formula; system; method; remark; vertical level above valence band of amorphous ZrO2 (charge +1 to 0) [eV]; relaxation energy after the vertical transition (charge +1 to 0) [eV]; mass-weighted displacement ΔQ between the charge states (+1/0) [amu^½ Å]
oxygen interstitial near the heterointerface of an amorphous ZrO2 film on amorphous Al2O3; d = 2.7 Å from interface 1 into a-ZrO2, first shell: 1 Al / 1 O (charge +2), 3 Al (charge -2); DFT-HSE06; "one site in one model; includes a wider rearrangement of the stack; the defect moves or rebonds away from this site; its depth differs with its charge; this method missed its lab check; includes rebonding"; 3.57; 2.53; 19.9